First-principles data

We ran GGA-PBE on ZrCoP (space group F-43m) and found that its hole effective mass m_h* harmonically averaged over directions is 1.251 m₀, its Voigt–Reuss–Hill shear modulus is 81.69 GPa, its Young's modulus (Voigt–Reuss–Hill average) is 210.7 GPa, its c11 is 289.4 GPa and its c12 is 106.1 GPa.

When Mg2Cd3Zn3O8 (space group P3m1) (-1.2% uniaxial strain along [0001]) is calculated with GGA-PBEsol (remark: doubtful: the gap is so narrow that the bands may be inverted), the hole effective mass m_h* harmonically averaged over directions is 0.606 m₀.

When CdMg3S3Te (space group #156) (biaxial ε_∥ = -1%, (0001) plane) is calculated with DFT-LDA, the hole effective mass m_h* harmonically averaged over directions is 0.404 m₀.

We ran r²SCAN+D3(BJ) on fluorite-type MgF2 and found that its hole effective mass m_h* harmonically averaged over directions is 1.911 m₀.